When a Ga atom (bonded to 4 O at 1.83 to 1.86 Å) in amorphous InGaZnO4 (cooled at 270 K/ps) (defect-free, quenched sample 3) is calculated with DFT (r2SCAN) (remark: such values missed their lab check; a learned potential made the glass), the NQCC C_Q for Ga-71 is 9.4 MHz and the electric field gradient asymmetry parameter is 0.47.